Simulation summary

| formula | symmetry | case | theory | remark | result |
|---|---|---|---|---|---|
| Mo₃Si | Pm3̄n, cubic | Bi_Mo defect, chemical-potential range limited by precipitation of the pure elements or by vacancies forming spontaneously, without other compounds as competing phases | DFT (r2SCAN) | not checked against measurements | solution energy (Mo-rich, Bi from bulk Bi) 5.33 eV; solution energy (Si-rich, Bi from bulk Bi) 4.89 eV |
| α-cristobalite SiO₂(101) slab terminated by 2.4 Me3SiO and 2.4 OH groups per nm² of surface | - | C atom (in a molecule with no bond to the surface; bonded to 3 C) of intact adsorbed benzaldehyde, areal coverage of 0.61 per square nanometer | HSE06 ΔSCF on r2SCAN+rVV10 geometries | its lab check passed, but had no case like this; one of several forms of this termination; at best metastable, as a reacted form is lower | core-level C 1s binding energy (from the vacuum level of the adsorbate-free surface, calibrated to one measured line) 290.25 eV |
| vapor-phase conversion of Al(C₂H₅)(CH₃)₂ and Zn(C₂H₅)₂ into Al(C₂H₅)₂(CH₃) and Zn(C₂H₅)(CH₃) by exchange of ligands | - | - | PW6B95-D3(BJ)//ωB97X-D3(BJ) | not checked against measurements | reaction enthalpy at 298 K -2.5 kJ/mol |
| Ir(111) with one fcc-bound O atom per four top-layer Ir atoms (2×2 periodicity) | - | Cl atom (bonded to Mo, and to Ir of the surface; Cl-Mo 2.54 Å, Cl-surface Ir 2.41 Å) of intact adsorbed MoOCl4, areal coverage of 0.98 per square nanometer | PBEsol ΔSCF on r2SCAN+rVV10 geometries | not checked against measurements; at best metastable, as a reacted form is lower | core-level Cl 2p3/2 binding-energy shift (relative to Cl bonded to Mo in gaseous MoOCl4, after adding the adsorbate-free surface's work function) -1.81 eV |